Calculated properties

Within DFT-PBE, an ultrathin sheet of vanadium(V) oxide (+2.4% uniaxial strain along a shortest lattice vector) is found to have a cell parameter a of 3.672 angstrom, a cell length b of 11.09 angstrom, a nearest-neighbor distance averaged over all atoms of 1.707 angstrom, a distance between the outermost atomic planes of 4.509 angstrom, a shortest O nearest-neighbour distance of 1.578 angstrom and a longest O bond length in the first coordination shell of 1.986 angstrom.